First-principles data

Q: What does r²SCAN give for LiBaPt₂Sn₂ in P-3m1, no. 164?
A: The enthalpy of formation is -0.82 eV per atom.